Calculated properties

* dimerized surface with HO–Si–Si(O)–Br units at an applied strain of +1%: r²SCAN ΔSCF with a full core hole Si 2p shift of the right atom 1.19 eV
* InP with 5×10¹³ cm⁻³ Zn at +0.6% strain: VASP (r²SCAN) (remark: the next with an even envelope) splitting to the next level 27.8 meV